Calculated properties

DFT (r2SCAN) run on Ni at the [1-210](10-11) STGB in hcp Ru (tilt axis [1-210], boundary plane (10-11)), solute swapped for a Ru atom 2.3 Å from the plane of the boundary, one per 0.66 nm² of boundary area (remark: this method missed its lab check) finished: segregation energy from a substitutional site in bulk Ru (negative if bound) = -0.09 eV